Computed values

| Compound | Case | Method | Remark | E_seg,min (from a bulk Mo substitutional site, negative if bound) [eV] |
|---|---|---|---|---|
| Cr at the Σ5 (001) twist grain boundary in bcc Mo | 1 solute atom per 0.99 nm² | RPBE | the same calculation in r2SCAN missed its lab check | -0.37 |